Simulation summary

PET-OMat-S+D3(BJ) (machine-learned potential) run on AlGa2BP4 (No. 6) finished: formation energy = -0.30 eV atom⁻¹
LDA run on Ga2InB3N6 (No. 156) (remark: doubtful: it includes the strain energy of another functional's geometry) finished: formation energy = -0.46 eV atom⁻¹
LDA run on ReTiS2Te2 (No. 187) (remark: doubtful: it includes the strain energy of another functional's geometry) finished: formation energy = -0.62 eV atom⁻¹
PET-MAD-S 1.6+D3(BJ) (machine-learned potential) run on CaCs2H2Cl2 (No. 123) finished: formation energy = -1.51 eV atom⁻¹
r²SCAN run on ordered MnGa0.5Al0.5In (No. 99) (remark: not the ground state) finished: formation energy = -0.09 eV atom⁻¹
PBE+U run on Eu2LuGe3 (No. 70) finished: formation energy = -0.40 eV atom⁻¹
r²SCAN run on AgNa3O (No. 221) finished: formation energy = -0.75 eV atom⁻¹
PBE run on Al9NbTi2 (No. 12) finished: formation energy = -0.41 eV atom⁻¹